Compound  Space group  Case  Functional  Remark  Surface energy per unit area [J/m²]
SrBaSeTe  R3m, #160  (112̄0) surface plane, 9.3 Å slab  WC  doubtful: it includes the strain energy of another functional's geometry  0.60